Simulation summary

1. Mg2Cu (Fm-3m, cubic): rSCAN (remark: doubtful: it includes the strain energy of another functional's geometry) energy relative to the P-3m1 structure -33.48 meV/atom
2. SrTiV2O8 (C2/m, monoclinic): LDA+U (remark: doubtful: it includes the strain energy of another functional's geometry) energy relative to the P-3m1 structure -16.84 meV/atom